Calculated properties

Fr2CuF6 (Fm-3m), Cl substituting for F, 1 in 24 | r2SCAN (remark: doubtful: the cells may differ in a second way, such as a distortion that only some of them made, so their differences needn't come from the stated change) | density of states within about 0.4 eV of the Fermi level 0.231 states/eV per atom
CrZnSF₅ (P1), Hg substituting for Zn (4-fold site), 1 in 4 | PBEsol (remark: doubtful) | calculated widest gap near the Fermi level 0.985 eV
Ni3Cu (P4/mmm), (110) surface, 5.2 Å film | vdW-DF-cx | work function 4.80 eV
BaCrO₄ (Cmcm) | HSE06 | lattice constant a 7.833 Å | lattice constant b 6.920 Å | lattice constant c 7.990 Å | density 3.885 g/cm³ | mean distance to the nearest neighbour 1.810 Å | shortest distance between two atoms 1.630 Å; vs expt.: BaCrO4 (orthorhombic, Pnma): density = 4.5 g/cm³ (298 K)
Sr₂CuSi₂O₇ (P4̄2₁m), K substituting for Sr, 1 in 8 | r2SCANh | calculated widest gap near the Fermi level 2.171 eV | calculated gap between filled and empty levels 0.000 eV | net spin moment of the cell 5 μB | largest spin moment on one atom 0.836 μB
WAl5 (P6322), Ta substituting for W, 1 in 6 | SCAN+rVV10 (remark: doubtful: it includes the strain energy of another functional's geometry) | substitution energy -0.30 eV
Ag₇Al₃ (P1), neutral Al vacancy defect (site 1 of 3), 30-atom cell, Al-rich | PBEsol | formation energy 0.97 eV
Ir₂Si (Pnma), Sn substituting for Si, 1 in 8 | OFR2 (remark: doubtful: it includes the strain energy of another functional's geometry) | substitution energy 2.12 eV
IrRh (R3̄m), neutral C at an interstitial site, 32-atom cell | HISS | density of states within about 0.4 eV of the Fermi level 0.727 states/eV per atom
Ag₆InAl (P4/mmm), Pb substituting for Ag (next to 8 Ag, 2 Al and 2 In), 1 in 24 | HSE06 | density of states within about 0.4 eV of the Fermi level 0.251 states/eV per atom
LaCuZnGa₂ (I4̄m2) | HSE06 | calculated band gap 0.00 eV
Nb3W4Mo (P4mm), (110) surface, 9.0 Å film | HSE06 | density of states within about 0.2 eV of the Fermi level 0.542 states/eV per atom
Mo₄SSe₂Te₅ (Cm), N substituting for Se (site 2 of 2), 1 in 4 | rVV10 (remark: doubtful) | net spin moment of the cell 0.117 μB | largest spin moment on one atom 0.020 μB
Co2Pd3Ni (P3m1), (11-20) surface, 6.6 Å film | r2SCAN | mean distance to the nearest neighbour 2.458 Å | distance between the film's outermost nuclei 5.454 Å | shortest distance between two atoms 2.320 Å
AgIn₂AsSe₂ (I4̄m2), (100) slab, 10.7 Å film | HISS+SOC | calculated band gap 0.43 eV
Ba₃Ca (C2/m), Hf substituting for Ca, 1 in 8 | r2SCAN | substitution energy 2.95 eV
AuGa₂Se₄ (P4̄2m), neutral Ga antisite on the Au site, 28-atom cell | r2SCAN | density of states within about 0.4 eV of the Fermi level 0.330 states/eV per atom
Ti6TaMoCu4 (I4/mmm) | HSE06 | calculated band gap 0.00 eV
Cu₃Sn, slab cut parallel to the (001) plane, about 10 Å thick | PBEsol | work function 4.42 eV
PdNi2Zn3 (P4/mmm), (110) surface, 7.8 Å film | HSE06 (remark: doubtful: it includes the strain energy of another functional's geometry) | surface energy 1.57 J/m²
Ti₇VMo₄Co₄ (Amm2), middle pair | HSE12s | density of states within about 0.4 eV of the Fermi level 0.420 states/eV per atom
CoAlGe (P4/nmm) | vdW-DF3-opt2 | volume 14.7 Å³ per atom
Nb₂V₂CN₃ (P3m1), neutral native N interstitial, 32-atom cell | r2SCAN | density of states within about 0.4 eV of the Fermi level 0.364 states/eV per atom
Ba₂CrNbO₆ (Fm3̄m), Sc substituting for Cr, 1 in 4 | r2SCAN+rVV10 (remark: not the ground state) | net spin moment of the cell 9 μB | largest spin moment on one atom 2.534 μB